DFT results

With PBEsol, we obtain for KSmO2 (space group R-3m) a rise of pressure for each kelvin at fixed volume and 300 K by PBEsol of 3.27 MPa/K and an absolute value of the mean linear thermal expansion at 300 K by PBEsol of 14.2 10⁻⁶/K.

With PBEsol, we obtain for TiMoP (space group P-62m) a rise of pressure for each kelvin at fixed volume and 300 K by PBEsol of 4.64 MPa/K.

Calculations on ReB6 (space group P-6m2) with PBEsol yield a rise of pressure for each kelvin at fixed volume and 300 K by PBEsol of 3.68 MPa/K.

With PBEsol, we obtain for NaTi3N4 (space group C2/m) a rise of pressure for each kelvin at fixed volume and 300 K by PBEsol of 7.48 MPa/K.

Calculations on hexagonal ZrP (space group P6_3/mmc) with PBEsol yield a rise of pressure for each kelvin at fixed volume and 300 K by PBEsol of 3.04 MPa/K and an absolute value of the mean linear thermal expansion at 300 K by PBEsol of 7.0 10⁻⁶/K.

With PBEsol, we obtain for Pr2BiN (space group P4/nmm) a rise of pressure for each kelvin at fixed volume and 300 K by PBEsol of 1.80 MPa/K.

With PBEsol, we obtain for HfTi4Ta (space group P6/mmm) a rise of pressure for each kelvin at fixed volume and 300 K by PBEsol of 2.98 MPa/K and an absolute value of the mean linear thermal expansion at 300 K by PBEsol of 7.6 10⁻⁶/K.

With PBEsol, we obtain for Y2PaNH4 (space group R3m) a rise of pressure for each kelvin at fixed volume and 300 K by PBEsol of 2.26 MPa/K and an absolute value of the mean linear thermal expansion at 300 K by PBEsol of 6.8 10⁻⁶/K.

Calculations on ZrNbC2 (space group R-3m) with PBEsol yield a rise of pressure for each kelvin at fixed volume and 300 K by PBEsol of 4.60 MPa/K.

With PBEsol, we obtain for TiTaB4 (space group Immm) a rise of pressure for each kelvin at fixed volume and 300 K by PBEsol of 4.31 MPa/K.

Calculations on TiP-type ZrAs (space group P63/mmc) with PBEsol yield a rise of pressure for each kelvin at fixed volume and 300 K by PBEsol of 3.04 MPa/K.

With PBEsol, we obtain for HoP (space group Fm-3m) a rise of pressure for each kelvin at fixed volume and 300 K by PBEsol of 2.50 MPa/K.

With PBEsol, we obtain for NaDyPb2 (space group P4/mmm) a rise of pressure for each kelvin at fixed volume and 300 K by PBEsol of 2.68 MPa/K and an adiabatic warming under pressure at 300 K by PBEsol of 11.1 K/GPa.

With PBEsol, we obtain for Zr2CSe MAX phase (space group P6_3/mmc) a rise of pressure for each kelvin at fixed volume and 300 K by PBEsol of 3.32 MPa/K and an absolute value of the change of pressure for each kelvin at fixed volume and 300 K by PBEsol of 3.32 MPa/K.

With PBEsol, we obtain for ScHfNi2H6 (space group Amm2) a rise of pressure for each kelvin at fixed volume and 300 K by PBEsol of 3.84 MPa/K.

With PBEsol, we obtain for LaFePO (space group P4/nmm) a rise of pressure for each kelvin at fixed volume and 300 K by PBEsol of 2.40 MPa/K and an absolute value of the change of pressure for each kelvin at fixed volume and 300 K by PBEsol of 2.40 MPa/K.

Calculations on Zr2CN (space group R-3m) with PBEsol yield a rise of pressure for each kelvin at fixed volume and 300 K by PBEsol of 4.45 MPa/K.

With PBEsol, we obtain for CsBaOs4P4 (space group P4/mmm) a rise of pressure for each kelvin at fixed volume and 300 K by PBEsol of 1.98 MPa/K and an absolute value of the change of pressure for each kelvin at fixed volume and 300 K by PBEsol of 1.98 MPa/K.

Calculations on SmTm (space group Fd-3m) with PBEsol yield a rise of pressure for each kelvin at fixed volume and 300 K by PBEsol of 1.36 MPa/K and an absolute value of the change of pressure for each kelvin at fixed volume and 300 K by PBEsol of 1.36 MPa/K.

With PBEsol, we obtain for Nd2BiN (space group P4/nmm) a rise of pressure for each kelvin at fixed volume and 300 K by PBEsol of 1.84 MPa/K.

With PBEsol, we obtain for PaTaTc2 (space group Fm-3m) a rise of pressure for each kelvin at fixed volume and 300 K by PBEsol of 3.75 MPa/K and an absolute value of the mean linear thermal expansion at 300 K by PBEsol of 6.0 10⁻⁶/K.

Calculations on LiHo2In (space group Fm-3m) with PBEsol yield a rise of pressure for each kelvin at fixed volume and 300 K by PBEsol of 1.83 MPa/K and an absolute value of the change of pressure for each kelvin at fixed volume and 300 K by PBEsol of 1.83 MPa/K.

With PBEsol, we obtain for B2 LaMg (space group Pm-3m) a rise of pressure for each kelvin at fixed volume and 300 K by PBEsol of 1.40 MPa/K and an adiabatic warming under pressure at 300 K by PBEsol of 8.6 K/GPa.

With PBEsol, we obtain for PmAlSi (space group I4_1md) a rise of pressure for each kelvin at fixed volume and 300 K by PBEsol of 2.58 MPa/K.

With PBEsol, we obtain for YAlSi (space group P-6m2) a rise of pressure for each kelvin at fixed volume and 300 K by PBEsol of 2.85 MPa/K.

Calculations on half-Heusler TaRuSb with PBEsol yield a rise of pressure for each kelvin at fixed volume and 300 K by PBEsol of 3.30 MPa/K.

Calculations on ZnPdPt2O6 (space group Cmmm) with PBEsol yield a rise of pressure for each kelvin at fixed volume and 300 K by PBEsol of 3.84 MPa/K and an absolute value of the mean linear thermal expansion at 300 K by PBEsol of 6.1 10⁻⁶/K.

Calculations on NdRe6Si2 (space group I4/mmm) with PBEsol yield a rise of pressure for each kelvin at fixed volume and 300 K by PBEsol of 3.43 MPa/K and an absolute value of the mean linear thermal expansion at 300 K by PBEsol of 5.0 10⁻⁶/K.

With PBEsol, we obtain for CuZn3 (space group Cmcm) a rise of pressure for each kelvin at fixed volume and 300 K by PBEsol of 7.04 MPa/K.

With PBEsol, we obtain for La(CN2)F (space group Cmcm) a rise of pressure for each kelvin at fixed volume and 300 K by PBEsol of 4.14 MPa/K and an absolute value of the change of pressure for each kelvin at fixed volume and 300 K by PBEsol of 4.14 MPa/K.

Calculations on HoAl2 (space group Fd-3m) with PBEsol yield a rise of pressure for each kelvin at fixed volume and 300 K by PBEsol of 2.88 MPa/K and an absolute value of the change of pressure for each kelvin at fixed volume and 300 K by PBEsol of 2.88 MPa/K.

With PBEsol, we obtain for LiHf2TiN4 (space group I-4m2) a rise of pressure for each kelvin at fixed volume and 300 K by PBEsol of 6.34 MPa/K.